Simulation summary

Crystal, Space group, System, Functional, Remark, Result
the reaction Mo(C6H6)2(g) + 15 O2(g) → Mo(s) + 12 CO2(g) + 6 H2O(g), -, -, ωB97M(2) with measured sublimation enthalpies, the same calculation in ωB97M-V missed its lab check, reaction enthalpy at 298 K -65.85 eV
4H-SiC, -, "Al_Si–Va_C center, C on h and Si on k, m = 0 μB at charge +1, m = 1 μB at charge 0, q = +1 in a metastable configuration", HSE06 hybrid DFT, -, mass-weighted displacement ΔQ between the charge states (+1/0) 1.33 amu^½ Å; largest displacement of an atom between the charge states (+1/0) 0.13 Å
OH-terminated α-cristobalite SiO₂(101) bearing 4.9 single Si–OH groups per square nanometer, -, "In atom (bonded to 2 C and O, and to O of the surface) of intact adsorbed InMe2(OiPr), areal coverage of 0.61 per square nanometer", HSE06 ΔSCF on r²SCAN+rVV10 geometries, "its lab check passed, but had no case like this; its calibration, in a metal, may not carry over; at best metastable, as a reacted form is lower", "core-level In 3d5/2 binding energy (from the vacuum level of the adsorbate-free surface, calibrated to one measured line) 450.62 eV"
InAlP2, P-4m2, Fe on In's site, HSE06 hybrid DFT, -, "distance from the Fe atom to its nearest neighbour, P (charge 0) 2.39 Å; displacement of the Fe atom from the lattice site (charge 0) 0.00 Å; distance from the Fe atom to its nearest neighbour, P (charge -1) 2.42 Å; displacement of the Fe atom from the lattice site (charge -1) 0.01 Å"
In2O3 (Ia-3) with Se on 2.08% of the O sites (9.5×10²⁰ cm⁻³), -, "periodic array of neutral dopants, at the undoped r2SCAN lattice, no spin-orbit coupling", r2SCAN meta-GGA, not checked against measurements, "band velocity relative to the undoped band's (corrected for the array's band folding, conduction band, at the level that one electron per dopant would reach) 1; spectral weight kept by the unfolded band (conduction band, at the level that one electron per dopant would reach) 96 %; share of the band on Se (conduction band, at the level that one electron per dopant would reach) 1.5 %; share of the band on the replaced atom before doping (conduction band, at the level that one electron per dopant would reach) 0.9 %"
CH₂OH adsorbed on the Rh(211) surface with 1.7 preadsorbed Cp ligands per nm², -, simulation cell of 1.78 nm² in the surface plane, rev-vdW-DF2, this method missed its lab check on clean surfaces; the search may have missed a lower arrangement of the layer, "formation energy (against CH4(g), H2O(g) and H2(g)) 0.66 eV"
Zn₂SiO₄ glass, -, "reaction Si-O + CH3OH → Si-OCH3 + H-O of one molecule with one Si-O bond, local environment of one typical 1.65 Å bond: 4 O around the attacked Si, 1 Si and 2 Zn around the leaving O, whose remaining bonds make 90° and 161° with that bond", transition-state theory on r²SCAN+rVV10, not checked against measurements; a learned potential made the glass; other bonds change too; may be several orders of magnitude too high; the search is unsure in glasses with a metal; the attacked bond doesn't fully break; includes a lasting rearrangement of the glass; no tunnelling or back reaction, "log10 of the rate per bond in s⁻¹ (in equilibrium with the gas at 1 bar, 25 °C) -39.7"
antiparallel bilayer of Bi2Te3 in AbCaB CbAcB stacking, -, "stacking listed bottom to top, anions in uppercase", DFT-LDA, not checked against measurements, interlayer spacing between the facing atomic planes 2.727 Å; electrostatic potential step (vacuum above minus below) 70.5 mV; interlayer shear mode of rigid layers 13.4 cm-1; interlayer breathing mode of rigid layers 22.0 cm-1; mean electrostatic potential at the upper layer's atoms minus the lower's 65.8 mV